Simulation summary

crystal  case  method  remark  result
amorphous mixed oxide of indium, gallium and zinc in the atomic proportions 3:2:1  In atom (bonded to 6 O; 3.11 Å from the defect) at an O vacancy (charge +2; the missing O was bonded to 2 In and 1 Ga; nearest metals Ga at 2.3 Å, In at 2.5 Å, In at 2.6 Å, Zn at 2.9 Å and In at 3.1 Å)  LAK on r²SCAN geometries  such values missed their lab check, which had only other elements; a learned potential made the glass  ¹¹⁵In nuclear quadrupole coupling constant (C_Q) -357 MHz
amorphous In-Ga-Zn oxide (In:Ga:Zn = 10:1:1)  In atom (bonded to 5 O at 2.03 to 2.27 Å), defect-free, quenched sample 7  LAK on r²SCAN geometries  such values missed their lab check, which had only other elements; a learned potential made the glass  ¹¹⁵In nuclear quadrupole coupling constant (C_Q) 121 MHz
amorphous In-Zn oxide (In:Zn = 2:1)  In atom (bonded to 6 O; to 5 O without the defect; 3.55 Å from the defect) at an O vacancy with one H 2.8 Å away (charge -1; as H on metal; the missing O was bonded to 3 In; the metals nearest to the vacant site are In at 1.4 Å, Zn at 2.0 Å, Zn at 2.4 Å, In at 2.5 Å and Zn at 3.2 Å)  LAK on r²SCAN geometries  such values missed their lab check, which had only other elements; a learned potential made the glass; the structure isn't a minimum in HSE06; it may ionize in a larger cell; metals trap two of the electrons, and in HSE06 such forms are almost never as stable as charge +1  ¹¹⁵In nuclear quadrupole coupling constant (C_Q) -106 MHz
a-InGaO (In:Ga = 1:5)  In atom (bonded to 6 O; 3.49 Å from the defect) at an O vacancy (charge 0; the missing O was bonded to 3 Ga; nearest metals Ga at 1.5 Å, Ga at 2.0 Å, Ga at 2.1 Å, In at 3.5 Å and Ga at 3.7 Å)  LAK on r²SCAN geometries  such values missed their lab check, which had only other elements; a learned potential made the glass  ¹¹⁵In nuclear quadrupole coupling constant (C_Q) 113 MHz
amorphous mixed oxide of indium, gallium and zinc in the atomic proportions 2:1:3  In atom (bonded to 5 O at 2.09 to 2.17 Å), defect-free, quenched sample 7  LAK on r²SCAN geometries  such values missed their lab check, which had only other elements; a learned potential made the glass  ¹¹⁵In nuclear quadrupole coupling constant (C_Q) 250 MHz
a-InZnO (In:Zn = 1:2)  In atom (bonded to 6 O at 2.07 to 2.47 Å), defect-free, quenched sample 3  LAK on r²SCAN geometries  such values missed their lab check, which had only other elements; a learned potential made the glass  ¹¹⁵In nuclear quadrupole coupling constant (C_Q) 342 MHz
amorphous mixed oxide of indium, gallium and zinc in the atomic proportions 1:1:2  In atom (bonded to 5 O; 2.39 Å from the defect) at interstitial H (charge -1; as a hydroxyl; nearest metals Zn at 2.2 Å, In at 2.4 Å, Zn at 2.4 Å, Zn at 2.7 Å and Zn at 3.0 Å)  r2SCAN meta-GGA  such values missed their lab check, which had only other elements; a learned potential made the glass; it may ionize in a larger cell; metals trap two of the electrons, and in HSE06 such forms are almost never as stable as charge +1  ¹¹⁵In nuclear quadrupole coupling constant (C_Q) 83 MHz; EFG tensor asymmetry 0.74
amorphous mixed oxide of indium, gallium and zinc in the atomic proportions 2:1:1  In atom (bonded to 4 O and 1 H; to 6 O without the defect; 1.85 Å from the defect) at an O vacancy holding one H (charge -1; as H on metal; the missing O was bonded to 3 In and 1 Zn; nearest metals Zn at 1.7 Å, In at 1.9 Å, In at 2.0 Å, In at 2.4 Å and Ga at 3.7 Å)  LAK on r²SCAN geometries  such values missed their lab check, which had only other elements; a learned potential made the glass; it may ionize in a larger cell; metals trap two of the electrons, and in HSE06 such forms are almost never as stable as charge +1  ¹¹⁵In nuclear quadrupole coupling constant (C_Q) -105 MHz
amorphous mixed oxide of indium, gallium and zinc in the atomic proportions 3:1:1  In atom (bonded to 5 O; to 6 O without the defect; 2.47 Å from the defect) at an O vacancy (charge +2; the missing O was bonded to 3 In and 1 Zn; nearest metals In at 2.5 Å, In at 2.6 Å, Zn at 2.7 Å, In at 2.9 Å and In at 3.4 Å)  LAK on r²SCAN geometries  such values missed their lab check, which had only other elements; a learned potential made the glass  ¹¹⁵In nuclear quadrupole coupling constant (C_Q) 194 MHz
a-InGaO (In:Ga = 3:1)  In atom (bonded to 6 O; 3.57 Å from the defect) at an O vacancy holding two H (charge 0; as two H on metals; the missing O was bonded to 2 In and 2 Ga; nearest metals Ga at 1.8 Å, In at 2.3 Å, Ga at 2.5 Å, In at 2.6 Å and Ga at 3.5 Å)  LAK on r²SCAN geometries  such values missed their lab check, which had only other elements; a learned potential made the glass  ¹¹⁵In nuclear quadrupole coupling constant (C_Q) 189 MHz
amorphous In-Ga oxide (In:Ga = 1:1)  In atom (bonded to 5 O; 3.58 Å from the defect) at an O vacancy holding one H (charge +1; as H on metal; the missing O was bonded to 2 In and 1 Ga; nearest metals Ga at 1.7 Å, In at 2.2 Å, In at 2.3 Å, In at 3.6 Å and In at 3.7 Å)  HSE06 on r²SCAN geometries  such values missed their lab check, which had only other elements; a learned potential made the glass  ¹¹⁵In nuclear quadrupole coupling constant (C_Q) 153 MHz
amorphous mixed oxide of indium, gallium and zinc in the atomic proportions 4:1:1  In atom (bonded to 6 O at 2.11 to 2.63 Å), defect-free, quenched sample 5  LAK on r²SCAN geometries  such values missed their lab check, which had only other elements; a learned potential made the glass  ¹¹⁵In nuclear quadrupole coupling constant (C_Q) 197 MHz
a-InGaO (In:Ga = 2:1)  In atom (bonded to 6 O; to 5 O without the defect; 3.56 Å from the defect) at an O vacancy (charge +2; the missing O was bonded to 4 In; nearest metals In at 2.1 Å, In at 2.2 Å, In at 2.4 Å, In at 2.7 Å and In at 3.2 Å)  r2SCAN meta-GGA  such values missed their lab check, which had only other elements; a learned potential made the glass  ¹¹⁵In nuclear quadrupole coupling constant (C_Q) -176 MHz; EFG tensor asymmetry 0.53
amorphous In-Ga-Zn oxide (In:Ga:Zn = 2:3:1)  In atom (bonded to 6 O at 2.04 to 2.38 Å), defect-free, quenched sample 7  LAK on r²SCAN geometries  such values missed their lab check, which had only other elements; a learned potential made the glass  ¹¹⁵In nuclear quadrupole coupling constant (C_Q) -101 MHz
a-InGaO (In:Ga = 1:2)  In atom (bonded to 7 O; 3.20 Å from the defect) at an O vacancy holding two H (charge 0; as two H on metals; the missing O was bonded to 2 Ga; nearest metals Ga at 1.7 Å, Ga at 1.9 Å, Ga at 2.6 Å, In at 3.4 Å and In at 3.5 Å)  r2SCAN meta-GGA  such values missed their lab check, which had only other elements; a learned potential made the glass; includes a lasting rearrangement of the glass  ¹¹⁵In nuclear quadrupole coupling constant (C_Q) -75 MHz; EFG tensor asymmetry 0.64
a-InZnO (In:Zn = 1:1)  In atom (bonded to 5 O; 3.01 Å from the defect) at interstitial H (charge -1; as H on metal; nearest metals In at 1.9 Å, Zn at 2.0 Å, In at 2.2 Å, In at 3.0 Å and In at 3.4 Å)  r2SCAN meta-GGA  such values missed their lab check, which had only other elements; a learned potential made the glass; usually not the lowest form at this charge; includes a lasting rearrangement of the glass; the sign means little, as η is near 1  ¹¹⁵In nuclear quadrupole coupling constant (C_Q) -111 MHz; EFG tensor asymmetry 0.99